At the rev-vdW-DF2 level, AlGaS2Te (Pmm2, #25) (+4.5% shear strain between [100] and [001]) shows a calculated band gap of 2.18 eV.